{"formula": "Si-site vacancy with 4 H atoms added, near the interface of SiO₂ on (001) Si₀.₇₅Ge₀.₂₅ strained to Si", "case": "3.5 Å from interface 1 on the Si₀.₇₅Ge₀.₂₅ side", "xc": "HISS", "remark": "one site in one model; shallow levels aren't counted", "stable charge across the gap of Si0.75Ge0.25 [e]": 0.00}